| compound | space group | case | functional | remark | result |
|---|---|---|---|---|---|
| hydroxylated α-cristobalite SiO2(101) with 4.9 single silanols per nm² | - | reaction O-Ni(dmamp)* + H2O → O-Ni(OH)* + Hdmamp (co-reactant's ligand exchange; following O-H* + Ni(dmamp)2 → O-Ni(dmamp)* + Hdmamp; the grafted Ni is bonded to one O and one OH of the surface; dmamp = 1-dimethylamino-2-methyl-2-propoxo), periodic surface cell, 1.63 nm² | rev-vdW-DF2//r2SCAN+rVV10 | not checked against measurements; the reference surface isn't in its lowest form; the reference surface relaxed to a lower form | desorption energy of the gaseous product 1.88 eV |
| β-Ga2O3 | No. 12 | point defect Be_Ga, fourfold-coordinated (tetrahedral) Ga site, net charge +1 | HSE | - | Be-O bond length (2 nearest O atoms) 1.58 Å; force constant k of the Be–O stretch (2 nearest O atoms) 9.0 eV/Å²; 3rd shortest Be–O interatomic distance 1.66 Å; spring constant for stretching between beryllium and the 3rd closest oxygen atom 5.8 eV/Å²; Be–O distance (4th nearest O atom) 1.67 Å; spring constant along the line from beryllium to the 4th closest oxygen atom 4.8 eV/Å² |
| breaking of the Hf-O bond of Hf(OSiH3)2(OH)-OSiH3 by water in aqueous solution (a model cluster for hafnium silicate) | - | hydrolyzed in pure water, 3 more waters included explicitly | ωB97M-V/SMD//B3LYP-D4 | this method missed its lab check; the metal has fewer neighbors than in many solids, so may react far more easily than its film; the metal may hold too few waters; ωB97M-V's barriers on metals are below measured ones; forms with a further bridge, which can be much lower, were left out | Δ‡G at 25 °C (greatest increase from the reactants or any preceding local minimum) 60.1 kJ mol⁻¹; base-10 logarithm of the per-bond Eyring rate (s⁻¹) in neat water at 25 °C 2.3 |
| zinc-blende GaP | - | Si_Ga–Te_P pair, charge 0, C3v symmetry, local vibrational mode: the highest of 3, 2-fold degenerate | r²SCAN | - | ²⁸Si→³⁰Si isotope shift of the harmonic frequency for the defect's Si atom -7.4 1/cm |
| gas-phase protolysis NbCp(CO)4 + HCl → NbCl(CO)4 + CpH | - | - | ωB97M-V//ωB97X-D3(BJ) | this method missed its lab check on transition metals' reaction enthalpies | molar reaction enthalpy Δ_rH at T = 298 K 107.6 kJ mol⁻¹; ΔG_rxn (100 °C, 1 bar) 96.7 kJ mol⁻¹; ΔG_rxn (200 °C, 1 bar) 93.7 kJ mol⁻¹; ΔG_rxn (300 °C, 1 bar) 90.8 kJ mol⁻¹; ΔG_rxn (400 °C, 1 bar) 88.0 kJ mol⁻¹ |
| CH3CH(CH3)OH(a) → CH3CH(CH2)OH(a) + H(a) on Ru(0001) precovered with 1.3 2,3-dimethylbutadiene/nm² | - | 1.59 nm² cell, dmbd: 2,3-dimethylbutadiene | harmonic transition-state theory on r2SCAN+rVV10//rev-vdW-DF2 | the same calculation in rev-vdW-DF2 missed its lab check on clean surfaces' barriers; may be too fast, as any rise to the separated fragments isn't counted | 200 °C forward rate constant, log10(k/s⁻¹) 6.0; 300 °C forward rate constant, log10(k/s⁻¹) 7.0; 400 °C forward rate constant, log10(k/s⁻¹) 7.8 |
| Pt(111)/wz-Al0.67Sc0.33N(0001)/Pt(111) heterostructure under short-circuit conditions | - | 8 cation planes thick, ordered alloy with zigzag chains of the rarer cation, fcc Pt strained to fit the film, single domain, with 1/3 F added for each outermost cation at its top interface, polarized away from the top interface | LDA on r2SCAN+rVV10 geometries | not checked against measurements; an interface reacted | Δ(E_CBM − E_F) at the top interface relative to the stoichiometric termination 0.19 eV |
| Rh4La3Ge4 | No. 71 | r²SCAN geometry, a < b < c setting | r²SCAN | - | areal ballistic conductance for transport normal to the (111) plane 0.365 ×10¹⁵ S/m² |